DFT results

* FeCoPt [I4mm], (100) surface, 5.3 Å film: r2SCAN N(E) within ~0.2 eV of EF 0.653 states/eV per atom, electron spin polarization in an energy window around EF -56.04 %, largest on-site spin moment 3.126 μB